Calculated properties

crystal	system	theory	remark	minimum bond distance r_min(Mg–O) [Å]	d_max(Mg–O) [Å]	interatomic distance of the Mg-F bond (substrate to adsorbate) [Å]
pristine MgO(100)	surface Mg atom (bonded to 5 O, and to F of the adsorbate; 0.1 Å above the adsorbate-free surface's top heavy atom; one of 4 alike) beside the adsorbed product of the step WF6 → WF5* + F*, adsorbate coverage of 0.71 per nm²	r²SCAN+rVV10	the product may have lower forms	2.06	2.23	2.02